Relaxed structures from a DFT study of vanadium (V, which isn't a vacancy) on In's site in In3AlAs4 (P-43m)

They can include metastable forms and reference structures, such as a clean host or a free molecule. Learned potentials proposed many of the starting structures, and made any amorphous part.

A periodic cell (Al6As24In17V, charge +2), relaxed in r2SCAN+rVV10:
48
Lattice="-5.9727 -5.9727 5.9727 -5.9727 5.9727 5.9727 -5.9727 0 -11.9455" pbc="T T T"
As -7.254 1.573 -7.531
As -10.54 4.565 -7.364
In -8.963 -2.95 -5.981
Al -11.902 -0.012 -5.97
Al -5.924 0.027 -5.986
In -8.952 3.027 -5.965
As -7.379 -1.411 -4.581
As -10.493 1.424 -4.553
As -4.55 1.458 -4.531
As -10.668 -4.395 -4.41
As -13.222 -1.555 -4.416
V -11.945 -2.976 -2.98
In -8.954 -0.03 -3.02
In -2.983 0.004 -2.987
In -11.939 2.987 -2.99
In -14.93 -0.027 -2.949
In -5.988 2.982 -2.949
As -10.667 -1.546 -1.549
As -4.536 -1.43 -1.44
As -13.389 1.433 -1.421
As -7.429 1.394 -1.426
As -10.516 4.535 -1.426
In -8.957 -3.017 -0.016
Al -11.986 -0.01 -0.001
Al -5.97 -0.011 -0.007
Al -0.048 0.028 0.014
In -8.949 2.976 0.008
As -7.413 -1.433 1.404
As -10.504 1.391 1.401
As -4.564 1.441 1.446
As -7.404 4.538 1.439
As -13.389 -1.408 1.461
In -5.948 -2.99 2.946
In -2.962 0.02 2.94
In -11.912 2.986 2.949
In -14.95 0.024 3.033
In -8.956 -0.022 2.988
In -5.997 2.983 3.02
As -7.389 -4.513 4.529
As -4.525 -1.411 4.518
As -13.347 1.446 4.526
As -10.502 -1.432 4.569
As -7.405 1.391 4.573
In -8.96 -3.019 5.985
Al -11.949 -0.01 5.98
In -8.968 2.975 5.959
As -10.484 1.392 7.398
As -7.399 4.531 7.396

A periodic cell (Al6As24In17V, atomic moments summing to 1.8 μB), relaxed in r2SCAN+rVV10:
48
Lattice="-5.9727 -5.9727 5.9727 -5.9727 5.9727 5.9727 -5.9727 0 -11.9455" pbc="T T T"
In -8.919 0.023 -8.958
As -7.309 1.507 -7.475
Al -11.946 -5.951 -5.958
In -8.987 -2.991 -5.963
Al -11.931 -0.01 -5.961
Al -5.969 0.019 -5.985
In -8.928 2.982 -5.984
As -7.409 -1.42 -4.561
As -10.61 -4.46 -4.466
As -13.273 -1.503 -4.475
As -10.499 1.435 -4.55
As -4.545 1.438 -4.534
V -11.947 -2.979 -2.981
In -14.899 -0.031 -2.991
In -8.985 -0.031 -2.984
In -2.985 -0.001 -2.987
In -11.942 2.99 -2.986
In -5.982 2.987 -2.972
As -10.616 -1.499 -1.497
As -16.478 -1.416 -1.41
As -4.544 -1.435 -1.434
As -13.386 1.438 -1.422
As -7.417 1.407 -1.432
As -10.513 4.541 -1.42
In -8.986 -2.982 -0.025
Al -11.956 -0.009 -0.01
Al -5.968 0 0.002
In -8.953 2.979 0.002
As -13.386 -1.412 1.446
As -7.41 -1.436 1.413
As -10.513 1.415 1.421
As -4.535 1.433 1.435
As -7.396 4.536 1.437
In -5.957 -2.987 2.972
In -14.968 0.027 2.982
In -8.956 -0.01 2.986
In -11.949 2.987 2.969
In -5.96 2.987 3.005
As -7.396 -4.536 4.532
As -4.529 -1.412 4.528
As -13.378 1.434 4.537
As -10.505 -1.433 4.56
As -7.398 1.414 4.551
In -8.929 -2.982 5.994
Al -11.949 0.001 5.973
In -8.96 2.977 5.968
As -10.496 1.407 7.404
As -7.4 4.539 7.393

A periodic cell (Al6As24In17V, charge -2, atomic moments summing to 3 μB), relaxed in r2SCAN+rVV10 with forces of up to 0.12 eV/Å left:
48
Lattice="-5.9727 -5.9727 5.9727 -5.9727 5.9727 5.9727 -5.9727 0 -11.9455" pbc="T T T"
As -7.382 -1.415 -10.521
In -8.886 0.043 -8.905
As -10.488 -1.41 -7.403
As -7.271 1.456 -7.403
In -8.892 2.934 -5.996
In -9.008 -3.044 -5.938
Al -6.009 -0.033 -5.929
As -10.625 -4.459 -4.455
As -7.444 -1.461 -4.509
As -13.262 -1.442 -4.542
As -10.499 1.432 -4.544
As -4.537 1.42 -4.54
V -12.069 -3 -3.016
In -6 -3.007 -2.973
In -14.866 -0.033 -3.04
In -2.98 0.002 -2.984
In -11.944 2.972 -2.981
In -9.041 -0.069 -2.932
As -10.674 -1.546 -1.516
As -16.429 -1.428 -1.428
As -4.549 -1.432 -1.427
As -13.38 1.424 -1.419
As -7.407 1.407 -1.441
As -10.524 4.545 -1.413
In -9.016 -2.936 -0.048
Al -17.853 0.017 0.011
Al -11.936 -0.038 -0.029
Al -5.962 0.018 0.015
In -8.953 2.98 -0.013
As -13.383 -1.422 1.438
As -7.412 -1.417 1.421
As -10.524 1.429 1.423
As -4.495 1.437 1.431
As -7.392 4.546 1.419
In -14.994 0.028 2.944
In -11.948 -2.984 2.982
In -5.962 -2.961 2.986
In -8.954 0.023 2.986
In -5.927 3.015 2.975
As -7.38 -4.551 4.54
As -13.411 1.417 4.55
As -7.385 1.469 4.518
As -10.506 -1.422 4.55
In -8.896 -2.946 5.992
Al -11.944 0.02 5.964
Al -5.966 0.02 5.956
In -8.949 2.996 5.981
As -10.511 1.436 7.407

A periodic cell (Al6As24In17V, charge -4), relaxed in r2SCAN+rVV10 with forces of up to 0.17 eV/Å left:
48
Lattice="-5.9727 -5.9727 5.9727 -5.9727 5.9727 5.9727 -5.9727 0 -11.9455" pbc="T T T"
In -8.908 0.012 -8.909
As -7.279 1.485 -7.472
As -10.514 -1.41 -7.385
Al -11.925 -5.96 -5.957
Al -5.989 0.009 -5.956
In -8.914 2.957 -6.045
In -9.006 -3.029 -5.941
Al -11.918 -0.044 -5.886
As -10.594 -4.495 -4.451
As -7.435 -1.408 -4.544
As -10.466 1.437 -4.533
As -4.514 1.41 -4.531
As -13.365 4.525 -4.538
As -13.029 -1.67 -4.383
V -11.898 -3.132 -2.96
In -6.005 -2.956 -2.982
In -2.959 -0.01 -2.965
In -11.932 2.952 -2.961
In -9.037 -0.081 -2.888
As -10.736 -1.609 -1.564
As -7.379 1.444 -1.456
As -16.457 -1.392 -1.421
As -4.558 -1.409 -1.392
As -13.398 1.401 -1.432
As -10.505 4.548 -1.41
In -9.032 -2.952 -0.086
Al -11.933 -0.033 -0.064
Al -5.985 0.056 0.032
In -8.951 2.967 0.001
As -13.353 -1.436 1.395
As -7.461 -1.398 1.395
As -10.555 1.435 1.428
As -7.375 4.525 1.434
As -4.524 1.433 1.462
In -14.933 -0.005 2.931
In -11.898 -2.949 2.99
In -5.993 -2.943 2.976
In -8.968 0.059 2.99
In -5.939 2.986 3.042
As -13.375 1.414 4.547
As -7.409 -4.527 4.567
As -10.483 -1.387 4.591
As -7.38 1.405 4.592
Al -11.933 0.033 5.988
In -8.977 2.974 5.992
In -8.879 -2.885 6.09
As -10.52 1.428 7.45
In -8.831 -0.136 8.822

A periodic cell (Al6As24In17V, charge -4, atomic moments summing to 3 μB), relaxed in r2SCAN+rVV10 with forces of up to 0.11 eV/Å left:
48
Lattice="-5.9727 -5.9727 5.9727 -5.9727 5.9727 5.9727 -5.9727 0 -11.9455" pbc="T T T"
In -8.868 0.045 -8.875
As -7.201 1.466 -7.457
As -10.492 -1.41 -7.383
Al -11.934 0.022 -5.97
In -8.861 2.884 -6.047
Al -11.906 5.925 -5.991
In -9.056 -3.087 -5.905
Al -6.013 -0.052 -5.94
As -10.476 1.42 -4.553
As -10.736 -4.484 -4.476
As -13.222 -1.453 -4.507
As -7.463 -1.48 -4.519
As -4.544 1.391 -4.548
As -13.372 4.537 -4.544
In -6.018 -2.994 -2.954
V -11.975 -2.941 -2.989
In -2.99 -0.025 -2.991
In -11.931 2.955 -2.982
In -9.018 -0.057 -2.91
As -10.68 -1.48 -1.48
As -16.418 -1.469 -1.448
As -4.579 -1.412 -1.415
As -13.394 1.427 -1.41
As -7.379 1.456 -1.433
As -10.512 4.554 -1.419
In -9.044 -2.928 -0.058
Al -11.942 0.006 -0.004
Al -5.971 0.038 0.03
In -8.96 3 0.003
As -13.399 -1.418 1.407
As -7.41 -1.421 1.421
As -4.467 1.42 1.431
As -7.37 4.553 1.422
As -10.524 1.447 1.457
In -11.928 -2.945 2.946
In -15.017 0.056 2.884
In -5.972 -2.955 3.019
In -8.953 0.005 2.997
In -5.912 2.99 2.955
As -7.392 -4.591 4.54
As -13.444 1.415 4.541
As -7.377 1.461 4.518
As -10.514 -1.419 4.568
Al -11.952 0.035 5.948
In -8.858 -2.937 6.015
In -8.954 3.006 5.96
As -10.532 1.455 7.399
In -8.893 -0.034 8.893

A periodic cell (Al6As24In17V, charge -3, atomic moments summing to 3.4 μB), relaxed in r2SCAN+rVV10:
48
Lattice="-5.9727 -5.9727 5.9727 -5.9727 5.9727 5.9727 -5.9727 0 -11.9455" pbc="T T T"
In -8.884 0.023 -8.883
As -7.24 1.47 -7.468
As -10.511 -1.423 -7.388
Al -11.954 0.005 -5.962
Al -6.032 -0.026 -5.954
In -8.869 2.906 -6.032
In -9.045 -3.063 -5.916
As -10.495 1.43 -4.555
As -10.678 -4.496 -4.474
As -13.229 -1.478 -4.504
As -7.465 -1.455 -4.518
As -4.549 1.406 -4.546
As -13.365 4.546 -4.55
V -11.958 -2.966 -2.992
In -6.022 -2.984 -2.962
In -14.846 -0.042 -3.048
In -2.987 -0.005 -2.986
In -11.942 2.966 -2.984
In -9.041 -0.052 -2.923
As -16.418 -1.455 -1.453
As -10.667 -1.489 -1.479
As -4.562 -1.423 -1.419
As -13.386 1.432 -1.412
As -7.392 1.431 -1.438
As -10.523 4.548 -1.417
In -9.035 -2.931 -0.046
Al -17.855 -0.027 -0.013
Al -11.926 0 -0.009
Al -5.964 0.03 0.025
In -8.955 2.989 -0.008
As -13.375 -1.427 1.414
As -7.413 -1.412 1.427
As -4.476 1.422 1.431
As -7.385 4.551 1.419
As -10.527 1.462 1.453
In -15.002 0.022 2.908
In -11.938 -2.967 2.974
In -5.976 -2.968 2.998
In -8.956 0.032 2.993
In -5.918 2.995 2.957
As -7.388 -4.573 4.544
As -13.436 1.421 4.542
As -7.378 1.468 4.523
As -10.505 -1.413 4.554
In -8.872 -2.938 6.01
Al -11.952 0.033 5.951
In -8.957 2.992 5.978
As -10.521 1.436 7.407

A periodic cell (Al6As24In17V, charge -1, atomic moments summing to 2.5 μB), relaxed in r2SCAN+rVV10 with forces of up to 0.16 eV/Å left:
48
Lattice="-5.9727 -5.9727 5.9727 -5.9727 5.9727 5.9727 -5.9727 0 -11.9455" pbc="T T T"
As -7.382 -1.41 -10.53
In -8.907 0.035 -8.938
As -7.363 1.471 -7.366
In -8.97 -3.012 -6.002
Al -6.002 0.004 -5.934
In -8.95 2.977 -5.94
As -10.577 -4.451 -4.533
As -13.217 -1.508 -4.492
As -7.436 -1.447 -4.533
As -10.517 1.423 -4.532
As -4.543 1.439 -4.527
V -11.992 -3.089 -2.97
In -5.994 -2.995 -2.985
In -14.853 -0.06 -3.033
In -2.984 0 -2.986
In -11.94 2.992 -2.985
In -5.982 2.996 -2.972
In -9.02 -0.057 -2.948
As -10.657 -1.522 -1.515
As -16.452 -1.423 -1.432
As -4.547 -1.433 -1.43
As -13.362 1.42 -1.444
As -7.417 1.414 -1.437
As -10.527 4.563 -1.415
In -9.017 -2.946 -0.038
Al -17.878 0.028 -0.012
Al -11.932 -0.023 -0.019
Al -5.966 0.014 0.005
In -8.96 2.989 -0.01
As -7.409 -1.43 1.413
As -10.518 1.429 1.425
As -4.511 1.44 1.421
As -7.395 4.54 1.429
As -13.385 -1.402 1.453
In -5.955 -2.982 2.971
In -14.987 0.047 2.959
In -8.953 0.008 2.984
In -5.942 2.993 2.986
As -7.396 -4.536 4.528
As -4.527 -1.41 4.521
As -7.394 1.442 4.537
As -10.502 -1.423 4.558
As -13.401 1.432 4.554
In -8.898 -2.945 6.001
Al -11.946 0.013 5.971
Al -5.973 -0.006 5.972
In -8.953 2.993 5.98
As -10.488 1.411 7.409

A periodic cell (Al6As24In17V, charge +1, atomic moments summing to 1.1 μB), relaxed in r2SCAN+rVV10:
48
Lattice="-5.9727 -5.9727 5.9727 -5.9727 5.9727 5.9727 -5.9727 0 -11.9455" pbc="T T T"
In -8.929 0.025 -8.974
As -7.268 1.527 -7.494
As -10.498 -1.414 -7.415
As -10.526 4.559 -7.371
In -8.973 -2.979 -5.965
Al -11.917 -0.007 -5.966
Al -5.94 0.022 -5.985
In -8.94 2.997 -5.981
As -7.39 -1.419 -4.572
As -13.237 -1.521 -4.456
As -10.493 1.427 -4.549
As -4.544 1.453 -4.534
As -10.653 -4.438 -4.445
V -11.951 -2.978 -2.981
In -14.916 -0.037 -2.973
In -8.97 -0.04 -3
In -2.984 0.007 -2.987
In -11.941 2.989 -2.988
In -5.987 2.985 -2.963
As -10.652 -1.519 -1.516
As -4.539 -1.429 -1.435
As -13.39 1.432 -1.423
As -7.422 1.398 -1.431
As -10.509 4.539 -1.427
In -8.97 -2.996 -0.026
Al -11.969 -0.006 -0.004
Al -5.968 -0.004 -0.001
Al -0.03 0.026 0.015
In -8.948 2.976 0.003
As -13.387 -1.412 1.447
As -7.409 -1.435 1.409
As -10.508 1.406 1.412
As -4.552 1.439 1.444
As -7.402 4.54 1.436
In -5.95 -2.987 2.961
In -14.958 0.029 2.999
In -8.956 -0.016 2.987
In -11.928 2.989 2.961
In -5.982 2.989 3.011
As -7.396 -4.519 4.532
As -13.361 1.44 4.529
As -10.506 -1.432 4.564
As -7.4 1.405 4.56
In -8.947 -2.996 5.995
Al -11.95 -0.004 5.976
In -8.965 2.976 5.965
As -10.49 1.399 7.402
As -7.404 4.537 7.399

A periodic cell (Al12As48In35V, atomic moments summing to 1.8 μB), relaxed in r2SCAN+rVV10:
96
Lattice="5.9727 11.9455 5.9727 5.9727 5.9727 -11.9455 -5.9727 11.9455 -5.9727" pbc="T T T"
As 1.333 19.424 -16.415
In -0.001 14.933 -14.932
In 2.958 17.945 -14.939
As 1.428 16.489 -13.374
As 4.535 19.35 -13.377
As 4.524 25.305 -13.376
Al 0.001 17.936 -11.963
In 2.959 20.912 -11.969
Al 5.97 5.991 -11.927
In 3.012 8.967 -11.921
Al 0.005 11.945 -11.94
Al 5.975 11.931 -11.929
In 2.988 14.93 -11.947
Al 5.964 17.923 -11.947
Al 5.965 23.888 -11.946
As 1.442 13.364 -10.508
As 7.4 13.379 -10.516
As -1.418 16.498 -10.528
As 4.541 16.494 -10.517
As 1.426 19.349 -10.515
As 4.531 22.458 -10.525
As 7.397 25.317 -10.519
As 4.635 10.446 -10.445
In 3.014 6.004 -8.953
In 0.003 8.964 -8.958
V 5.971 8.963 -8.959
In -2.993 11.947 -8.955
In 3.013 11.922 -8.963
In 8.928 11.922 -8.953
In 0 14.931 -8.956
In 5.971 14.936 -8.958
In 2.984 17.922 -8.957
In 8.956 17.927 -8.959
In 5.973 20.908 -8.956
In 2.985 23.894 -8.96
As 4.639 7.479 -7.475
As 7.307 10.444 -7.473
As 1.428 10.524 -7.399
As -1.444 13.382 -7.389
As 4.542 13.378 -7.401
As 1.424 16.494 -7.397
As 7.401 16.495 -7.4
As 4.543 19.352 -7.398
As 1.427 22.466 -7.399
As 7.415 22.463 -7.389
As 4.548 25.318 -7.398
In 2.99 2.99 -5.973
Al 0.009 5.978 -5.977
In -2.99 8.962 -5.972
In 3.012 8.96 -6.001
Al -0.005 11.949 -5.97
Al 5.97 11.93 -5.99
In 2.985 14.935 -5.972
In 8.956 14.932 -5.971
Al -0.008 17.921 -5.968
Al 5.977 17.925 -5.971
In 2.984 20.909 -5.967
In -3.015 14.928 -5.948
As 1.443 7.413 -4.558
As 7.396 13.363 -4.556
As -1.443 10.529 -4.538
As 4.542 10.52 -4.545
As 1.424 13.378 -4.544
As -1.438 16.492 -4.543
As 4.545 16.497 -4.545
As 10.515 16.492 -4.544
As 1.421 19.351 -4.539
As 7.405 19.352 -4.541
As 4.543 22.468 -4.54
In 0 2.991 -2.988
In -2.984 5.977 -2.987
In 2.989 5.974 -2.992
In 0.001 8.963 -2.988
In 5.971 8.962 -2.986
In 2.987 11.952 -2.988
In -0.007 14.935 -2.986
In 5.981 14.938 -2.994
In 2.985 17.924 -2.984
In -0.014 20.904 -2.977
As 1.43 4.548 -1.43
As -1.421 7.393 -1.42
As 4.54 7.404 -1.428
As 1.425 10.525 -1.429
As 4.549 13.383 -1.431
As 1.425 16.493 -1.428
As 7.418 16.503 -1.437
As 4.545 19.352 -1.427
As 1.416 22.471 -1.417
In 2.984 8.963 0
Al 5.972 11.949 0
In 2.987 14.937 0
As 4.542 10.523 1.429
As 1.424 13.378 1.425
As 7.401 13.377 1.427
As 4.55 16.498 1.423
As 4.545 13.379 4.544

A periodic cell (Al12As48In35V, charge +1, atomic moments summing to 1.1 μB), relaxed in r2SCAN+rVV10:
96
Lattice="5.9727 11.9455 5.9727 5.9727 5.9727 -11.9455 -5.9727 11.9455 -5.9727" pbc="T T T"
As 1.298 19.441 -16.405
In 2.963 17.948 -14.922
As 1.427 16.484 -13.377
As 4.514 25.3 -13.366
Al 0.018 17.93 -11.955
In 2.969 20.9 -11.961
Al 5.951 5.984 -11.935
In 3 8.955 -11.93
Al 0 11.94 -11.942
In -2.98 14.932 -11.947
In 2.999 14.931 -11.946
Al 5.969 17.925 -11.944
Al 5.967 23.885 -11.946
As 1.446 13.358 -10.516
As 7.397 13.382 -10.512
As -1.415 16.495 -10.531
As 4.543 16.497 -10.518
As 1.424 19.356 -10.51
As 4.525 22.466 -10.524
As 7.393 25.316 -10.519
As 4.668 10.426 -10.432
In 3.009 6.007 -8.969
V 5.972 8.964 -8.959
In 8.933 11.924 -8.966
In 5.971 14.945 -8.958
In 2.991 17.926 -8.956
In 8.945 17.926 -8.961
In 5.969 20.906 -8.958
In 2.979 23.895 -8.954
In 5.97 26.871 -8.959
In 3.006 11.925 -8.948
In 0 14.928 -8.949
As 4.673 7.5 -7.485
As 7.273 10.424 -7.484
As 1.419 10.518 -7.402
As -1.458 13.372 -7.389
As 4.545 13.381 -7.405
As 1.424 16.498 -7.401
As 7.398 16.497 -7.398
As 4.542 19.356 -7.394
As 1.426 22.468 -7.396
As 7.419 22.467 -7.392
As 4.548 25.316 -7.398
Al 0.005 5.978 -5.981
In 3.004 8.974 -5.992
Al 5.956 11.937 -5.983
Al -0.008 11.951 -5.969
In -3.007 14.943 -5.95
In 2.981 14.938 -5.972
In 8.945 14.934 -5.971
Al -0.003 17.924 -5.965
Al 5.973 17.924 -5.972
In 2.979 20.909 -5.968
As 1.445 7.407 -4.558
As 7.396 13.361 -4.556
As -1.457 10.534 -4.543
As 4.545 10.519 -4.538
As 1.424 13.378 -4.547
As -1.43 16.489 -4.539
As 4.545 16.497 -4.547
As 10.515 16.487 -4.54
As 1.422 19.353 -4.535
As 7.397 19.358 -4.54
As 4.537 22.467 -4.542
In -2.981 5.976 -2.995
In 3.002 5.978 -2.987
In 0.002 8.972 -2.987
In 5.972 8.966 -2.975
In 2.985 11.962 -2.984
In 0.006 14.937 -2.985
In 5.985 14.945 -2.998
In 2.983 17.921 -2.986
In -0.023 20.898 -2.979
In 5.96 20.908 -2.987
In 2.966 23.886 -2.989
As 1.428 4.544 -1.438
As -1.418 7.388 -1.424
As 4.544 7.407 -1.421
As 1.429 10.525 -1.425
As -1.429 13.384 -1.432
As 4.555 13.389 -1.434
As 1.428 16.494 -1.427
As 7.43 16.512 -1.435
As 4.541 19.349 -1.428
As 1.408 22.468 -1.414
Al 0.018 5.963 0.01
In 2.99 8.968 0.005
Al 5.97 11.95 -0.001
In 2.987 14.937 -0.006
In 2.976 20.902 -0.004
As 4.542 10.529 1.436
As 1.425 13.385 1.424
As 7.398 13.38 1.423
As 4.55 16.497 1.418
In 5.969 14.935 2.974
As 4.543 13.383 4.538

A periodic cell (Al6As24In17V, charge +2), relaxed in HSE06:
48
Lattice="-5.9727 -5.9727 5.9727 -5.9727 5.9727 5.9727 -5.9727 0 -11.9455" pbc="T T T"
As -7.25 1.572 -7.534
As -10.541 4.568 -7.364
In -8.961 -2.946 -5.976
Al -11.892 -0.007 -5.972
Al -5.91 0.028 -5.987
In -8.952 3.031 -5.972
As -7.378 -1.407 -4.582
As -10.486 1.43 -4.551
As -4.546 1.462 -4.526
As -10.674 -4.393 -4.406
As -13.216 -1.557 -4.419
V -11.947 -2.974 -2.979
In -8.954 -0.03 -3.024
In -2.983 0.001 -2.987
In -11.94 2.988 -2.99
In -14.931 -0.028 -2.946
In -5.988 2.984 -2.946
As -10.672 -1.55 -1.547
As -4.535 -1.436 -1.442
As -13.396 1.437 -1.423
As -7.434 1.394 -1.43
As -10.51 4.534 -1.433
In -8.954 -3.025 -0.018
Al -11.996 -0.005 0.002
Al -5.972 -0.014 -0.011
Al -0.06 0.031 0.014
In -8.949 2.976 0.008
As -7.417 -1.437 1.402
As -10.502 1.39 1.402
As -4.57 1.441 1.447
As -7.406 4.534 1.443
As -13.394 -1.413 1.461
In -5.948 -2.989 2.945
In -2.966 0.023 2.937
In -11.914 2.985 2.947
In -14.946 0.028 3.035
In -8.956 -0.025 2.987
In -5.997 2.984 3.024
As -7.394 -4.508 4.524
As -4.52 -1.414 4.518
As -13.342 1.444 4.526
As -10.497 -1.435 4.571
As -7.407 1.39 4.571
In -8.962 -3.026 5.986
Al -11.946 -0.013 5.985
In -8.965 2.974 5.96
As -10.479 1.393 7.401
As -7.402 4.532 7.403

A periodic cell (Al6As24In17V, charge +1, net moment 1 μB), relaxed in HSE06:
48
Lattice="-5.9727 -5.9727 5.9727 -5.9727 5.9727 5.9727 -5.9727 0 -11.9455" pbc="T T T"
In -8.929 0.025 -8.974
As -7.268 1.527 -7.494
As -10.498 -1.414 -7.415
As -10.526 4.559 -7.371
In -8.973 -2.979 -5.965
Al -11.917 -0.007 -5.966
Al -5.94 0.022 -5.985
In -8.94 2.997 -5.981
As -7.39 -1.419 -4.572
As -13.237 -1.521 -4.456
As -10.493 1.427 -4.549
As -4.544 1.453 -4.534
As -10.653 -4.438 -4.445
V -11.951 -2.978 -2.981
In -14.916 -0.037 -2.973
In -8.97 -0.04 -3
In -2.984 0.007 -2.987
In -11.941 2.989 -2.988
In -5.987 2.985 -2.963
As -10.652 -1.519 -1.516
As -4.539 -1.429 -1.435
As -13.39 1.432 -1.423
As -7.422 1.398 -1.431
As -10.509 4.539 -1.427
In -8.97 -2.996 -0.026
Al -11.969 -0.006 -0.004
Al -5.968 -0.004 -0.001
Al -0.03 0.026 0.015
In -8.948 2.976 0.003
As -13.387 -1.412 1.447
As -7.409 -1.435 1.409
As -10.508 1.406 1.412
As -4.552 1.439 1.444
As -7.402 4.54 1.436
In -5.95 -2.987 2.961
In -14.958 0.029 2.999
In -8.956 -0.016 2.987
In -11.928 2.989 2.961
In -5.982 2.989 3.011
As -7.396 -4.519 4.532
As -13.361 1.44 4.529
As -10.506 -1.432 4.564
As -7.4 1.405 4.56
In -8.947 -2.996 5.995
Al -11.95 -0.004 5.976
In -8.965 2.976 5.965
As -10.49 1.399 7.402
As -7.404 4.537 7.399

A periodic cell (Al6As24In17V, net moment 2 μB), relaxed in HSE06:
48
Lattice="-5.9727 -5.9727 5.9727 -5.9727 5.9727 5.9727 -5.9727 0 -11.9455" pbc="T T T"
In -8.923 0.022 -8.957
As -7.319 1.499 -7.468
As -10.5 -1.416 -7.415
Al -11.944 -5.953 -5.96
In -8.984 -2.992 -5.962
Al -11.932 -0.007 -5.963
Al -5.971 0.018 -5.983
In -8.93 2.981 -5.985
As -7.41 -1.423 -4.556
As -10.6 -4.469 -4.474
As -13.283 -1.495 -4.483
As -10.498 1.437 -4.547
As -4.541 1.438 -4.535
V -11.947 -2.979 -2.981
In -5.978 -2.986 -2.999
In -14.9 -0.03 -2.99
In -8.984 -0.03 -2.984
In -2.984 0 -2.987
In -11.942 2.99 -2.986
In -5.98 2.988 -2.977
As -10.605 -1.491 -1.488
As -16.477 -1.42 -1.415
As -4.54 -1.436 -1.434
As -13.388 1.438 -1.425
As -7.417 1.413 -1.437
As -10.511 4.542 -1.424
In -8.983 -2.982 -0.024
Al -11.955 -0.006 -0.008
Al -5.971 0 -0.001
In -8.956 2.977 0.001
As -13.387 -1.416 1.445
As -7.41 -1.439 1.416
As -10.514 1.419 1.428
As -4.534 1.432 1.433
As -7.401 4.535 1.435
In -5.959 -2.986 2.976
In -14.964 0.026 2.981
In -8.956 -0.012 2.986
In -5.96 2.988 2.999
As -7.399 -4.534 4.535
As -13.379 1.432 4.539
As -7.397 1.419 4.544
As -10.505 -1.437 4.556
In -8.931 -2.982 5.994
Al -11.946 0.001 5.976
In -8.957 2.977 5.968
As -10.495 1.413 7.409
As -7.401 4.54 7.397

A periodic cell (Al6As24In17V, charge -1, net moment 3 μB), relaxed in HSE06 with forces of up to 0.22 eV/Å left:
48
Lattice="-5.9727 -5.9727 5.9727 -5.9727 5.9727 5.9727 -5.9727 0 -11.9455" pbc="T T T"
In -8.915 0.007 -8.931
As -7.355 1.368 -7.333
In -8.921 2.966 -5.973
In -9 -3.029 -5.947
Al -5.992 -0.05 -5.904
As -13.26 -1.414 -4.583
As -13.35 4.557 -4.554
As -10.612 -4.463 -4.476
As -7.431 -1.481 -4.497
As -10.505 1.446 -4.54
As -4.539 1.434 -4.53
V -12.105 -3.018 -2.957
In -14.86 -0.031 -3.034
In -9.01 -0.041 -2.958
In -2.982 0.003 -2.982
In -11.946 2.99 -2.979
In -5.983 2.99 -2.986
As -10.611 -1.493 -1.499
As -16.439 -1.429 -1.446
As -4.542 -1.434 -1.428
As -13.379 1.435 -1.424
As -7.41 1.418 -1.438
As -10.516 4.551 -1.422
In -9.012 -2.947 -0.036
Al -17.855 0.023 0.002
Al -11.919 -0.017 -0.023
Al -5.96 0.016 0.01
In -8.959 2.985 -0.011
As -13.38 -1.409 1.441
As -7.401 -1.439 1.42
As -10.514 1.435 1.433
As -4.492 1.444 1.426
As -7.401 4.545 1.425
In -14.987 0.041 2.947
In -5.958 -2.991 2.979
In -8.95 0.002 2.976
In -11.961 2.957 3.015
In -5.938 3.006 2.965
As -7.388 -4.547 4.536
As -10.508 -1.43 4.538
As -4.529 -1.432 4.527
As -7.396 1.471 4.502
As -13.41 1.421 4.559
Al -5.962 0.043 5.93
In -8.901 -2.941 5.978
Al -11.944 0.009 5.967
In -8.943 2.998 5.976
As -10.491 1.423 7.401

A periodic cell (Al6As24In17V, charge -2, net moment 4 μB), relaxed in HSE06:
48
Lattice="-5.9727 -5.9727 5.9727 -5.9727 5.9727 5.9727 -5.9727 0 -11.9455" pbc="T T T"
As -7.387 -1.415 -10.517
In -8.892 0.033 -8.897
As -10.493 -1.42 -7.396
As -7.281 1.435 -7.396
In -8.888 2.932 -6.008
In -9.01 -3.046 -5.928
Al -6.006 -0.04 -5.929
As -13.277 -1.422 -4.558
As -10.615 -4.477 -4.463
As -7.443 -1.464 -4.503
As -10.494 1.437 -4.543
As -4.532 1.422 -4.541
V -12.083 -2.999 -3.021
In -5.997 -3.003 -2.967
In -14.862 -0.034 -3.037
In -2.978 0.007 -2.98
In -11.946 2.97 -2.984
In -9.041 -0.068 -2.93
As -10.661 -1.532 -1.505
As -16.429 -1.434 -1.44
As -4.543 -1.432 -1.423
As -13.382 1.43 -1.419
As -7.406 1.414 -1.444
As -10.518 4.539 -1.42
In -9.017 -2.934 -0.051
Al -17.85 0.01 0.009
Al -11.93 -0.032 -0.026
Al -5.964 0.02 0.015
In -8.954 2.978 -0.01
As -13.383 -1.425 1.434
As -7.412 -1.424 1.423
As -10.524 1.437 1.433
As -4.491 1.434 1.434
As -7.395 4.551 1.419
In -14.989 0.024 2.941
In -11.947 -2.984 2.978
In -5.964 -2.963 2.99
In -8.955 0.021 2.984
In -5.928 3.015 2.966
As -7.383 -4.547 4.547
As -10.507 -1.426 4.545
As -13.412 1.42 4.548
As -7.387 1.474 4.506
In -8.9 -2.941 5.996
Al -11.941 0.024 5.963
Al -5.969 0.03 5.953
In -8.947 2.992 5.983
As -10.511 1.439 7.414
